First-principles data

monoclinic hafnium dioxide in P2_1/c, La_Hf defect, charge 0, spin 1/2, about C1 symmetry, nucleus: Hf with 7 O at 2.02 to 2.29 Å, 3.89 Å from the atom with the most spin by HSE06 hybrid DFT (remark: the isotropic part lacks core polarization) => principal ¹⁷⁷Hf hyperfine value (smallest in size) 0.30 MHz, principal ¹⁷⁷Hf hyperfine value (middle in size) 0.44 MHz, principal ¹⁷⁷Hf hyperfine value (largest in size) 9.84 MHz
HfZrO4 in Pc, vacancy of Zr, polar orthorhombic phase, Hf and Zr in alternate (001) planes, charge -3, spin 1/2, about C1 symmetry, nucleus: Hf with 7 O at 2.01 to 2.31 Å, 4.17 Å from the atom with the most spin by HSE06 hybrid DFT (remark: this charge is never the stable one; the isotropic part lacks core polarization) => principal ¹⁷⁷Hf hyperfine value (smallest in size) 14.5 MHz, principal ¹⁷⁷Hf hyperfine value (middle in size) 14.7 MHz, principal ¹⁷⁷Hf hyperfine value (largest in size) 23.7 MHz